According to LDA, BiSb3Se6 in No. 160 has a wavenumber of the lowest-lying optical phonon at the Brillouin zone centre (negative if imaginary) of 24.32 cm^-1.
At the PET-OMat-S (machine-learned potential) level, CdS2Sn in No. 166 shows a wavenumber of the lowest-lying optical phonon at the Brillouin zone centre (negative if imaginary) of 48.60 cm^-1.
At the PET-MAD-S 1.6+D3(BJ) (machine-learned potential) level, HfPdSi in No. 62 shows a wavenumber of the lowest-lying optical phonon at the Brillouin zone centre (negative if imaginary) of 108.8 cm^-1.
According to PBEsol, zinc-blende ZnSe in F-43m (-2% uniaxial strain along [111]) has a wavenumber of the lowest-lying optical phonon at the Brillouin zone centre (negative if imaginary) of 211.9 cm^-1.
According to PBEsol, rocksalt NZr in No. 225 (+1.5% (110) biaxial strain) has a wavenumber of the lowest-lying optical phonon at the Brillouin zone centre (negative if imaginary) of 458.2 cm^-1.
At the PBEsol level, Cu in Fd-3m shows a wavenumber of the lowest-lying optical phonon at the Brillouin zone centre (negative if imaginary) of -57.60 cm^-1.
According to PBEsol, Mg3STe2 in No. 156 has a wavenumber of the lowest-lying optical phonon at the Brillouin zone centre (negative if imaginary) of 30.82 cm^-1, a mean clamped-ion dielectric constant of 5.263 and a directionally averaged long-wavelength refractive index of 2.294.
According to PET-OMat-S (machine-learned potential), Pt2Si4TaTi in No. 10 has a wavenumber of the lowest-lying optical phonon at the Brillouin zone centre (negative if imaginary) of 70.29 cm^-1.
According to MACE-MPA-0 (machine-learned potential), Fe2MnPt3Ni2 in Pmmm has a wavenumber of the lowest-lying optical phonon at the Brillouin zone centre (negative if imaginary) of 87.90 cm^-1.
At the SevenNet-l3i5+D3(BJ) (machine-learned potential) level, ordered In0.25Ga0.75Se in No. 156 (-0.5% (0001) biaxial strain) shows a wavenumber of the lowest-lying optical phonon at the Brillouin zone centre (negative if imaginary) of 17.83 cm^-1.
At the PET-OMAD-S (machine-learned potential) level, Al2Ga4N8ScY in No. 119 shows a wavenumber of the lowest-lying optical phonon at the Brillouin zone centre (negative if imaginary) of 106.7 cm^-1.
According to PET-OMat-S (machine-learned potential), ordered Sn0.125Ge0.125Si0.75 in No. 111 (+2.25% [110] uniaxial strain, lateral dimensions fixed) has a wavenumber of the lowest-lying optical phonon at the Brillouin zone centre (negative if imaginary) of 84.45 cm^-1.
According to PBE, NaPt2 in Fd-3m (on the lattice of NaAg2) has a wavenumber of the lowest-lying optical phonon at the Brillouin zone centre (negative if imaginary) of 56.39 cm^-1.
At the PET-OMat-S (machine-learned potential) level, CuAu-I ordered In0.5Ga0.5As in No. 115 shows a wavenumber of the lowest-lying optical phonon at the Brillouin zone centre (negative if imaginary) of 53.26 cm^-1.
At the CHGNet 0.3.0 (machine-learned potential) level, tetrataenite (FeNi) (+1.5% [001] uniaxial strain, lateral dimensions fixed) shows a wavenumber of the lowest-lying optical phonon at the Brillouin zone centre (negative if imaginary) of 132.2 cm^-1.
At the PBEsol level, ZnCdGaAl3O8 in R3m (-0.75% biaxial strain in the (0001) plane) shows a wavenumber of the lowest-lying optical phonon at the Brillouin zone centre (negative if imaginary) of 148.4 cm^-1.
At the PET-OMat-S (machine-learned potential) level, ordered Al0.75In0.25N in No. 221 (-2% uniaxial strain parallel to [110]) shows a wavenumber of the lowest-lying optical phonon at the Brillouin zone centre (negative if imaginary) of 77.53 cm^-1.
According to SevenNet-l3i5 (machine-learned potential), GeNi3PtSi3 in No. 6 has a wavenumber of the lowest-lying optical phonon at the Brillouin zone centre (negative if imaginary) of 96.57 cm^-1.
At the PET-OMat-S (machine-learned potential) level, C2SiTi in No. 186 shows a wavenumber of the lowest-lying optical phonon at the Brillouin zone centre (negative if imaginary) of 86.72 cm^-1.
At the SevenNet-0 (machine-learned potential) level, AlBiLu2O6 in No. 87 shows a wavenumber of the lowest-lying optical phonon at the Brillouin zone centre (negative if imaginary) of -299.1 cm^-1.
At the r2SCAN+rVV10 level, rhombohedral graphite (C) (+1% (0001) biaxial strain) shows a wavenumber of the lowest-lying optical phonon at the Brillouin zone centre (negative if imaginary) of 877.0 cm^-1.
According to PBEsol, Al3N6Sc2Y in No. 12 has a wavenumber of the lowest-lying optical phonon at the Brillouin zone centre (negative if imaginary) of -117.3 cm^-1, a mean clamped-ion dielectric constant of 8.072 and a directionally averaged long-wavelength refractive index of 2.841.
At the PBE level, Co2Si in Fm-3m shows a wavenumber of the lowest-lying optical phonon at the Brillouin zone centre (negative if imaginary) of 235.8 cm^-1.
According to PBEsol, perovskite AlNSc3 has a wavenumber of the lowest-lying optical phonon at the Brillouin zone centre (negative if imaginary) of 222.7 cm^-1.
At the PBEsol level, ZB InP (-2.25% [110] uniaxial strain, lateral dimensions fixed) shows a wavenumber of the lowest-lying optical phonon at the Brillouin zone centre (negative if imaginary) of 302.2 cm^-1.
At the PBEsol level, NaO4Zn in No. 10 shows a wavenumber of the lowest-lying optical phonon at the Brillouin zone centre (negative if imaginary) of 97.00 cm^-1.
According to GFN1-xTB (tight binding), SiGe in P3m1 has a wavenumber of the lowest-lying optical phonon at the Brillouin zone centre (negative if imaginary) of 38.70 cm^-1.
At the Stillinger-Weber (force field) level, Cd2S3SeZn2 in No. 156 (-1.5% (0001) biaxial strain) shows a wavenumber of the lowest-lying optical phonon at the Brillouin zone centre (negative if imaginary) of 57.26 cm^-1.
At the r2SCAN level, Au6Cs4S5 in No. 157 (+0.5% uniaxial strain parallel to [0001]) shows a wavenumber of the lowest-lying optical phonon at the Brillouin zone centre (negative if imaginary) of 24.21 cm^-1, a mean clamped-ion dielectric constant of 4.128, a directionally averaged long-wavelength refractive index of 2.032 and a birefringence n∥ − n⊥ relative to the optic axis of -0.251.
According to PBE+D3(BJ), β-AlLi in No. 227 (+2% uniaxial strain parallel to [001]) has a wavenumber of the lowest-lying optical phonon at the Brillouin zone centre (negative if imaginary) of 285.7 cm^-1.
At the PBEsol level, In4N5Y in No. 139 (in the unit cell of YSc4N5) shows a wavenumber of the lowest-lying optical phonon at the Brillouin zone centre (negative if imaginary) of 89.67 cm^-1.
At the PET-OMat-S+D3(BJ) (machine-learned potential) level, ordered ZnS0.5Se0.5 in No. 115 (+0.8% (110) biaxial strain) shows a wavenumber of the lowest-lying optical phonon at the Brillouin zone centre (negative if imaginary) of 75.96 cm^-1.